crystal & symmetry & functional & remark & formation energy per atom [eV/atom] \\
\hline
trigonal Sn$_2$GePb$_9$ & #156 & PBEsol & - & 0.3 \\
tetragonal CrAu$_8$ & #139 & HSE06 & - & -0.1 \\
monoclinic GaAlSe$_3$ & #9 & WC & doubtful: it includes the strain energy of another functional's geometry & -0.7 \\
orthorhombic LaCuS$_2$ & #51 & vdW-DF2 & - & -1.6 \\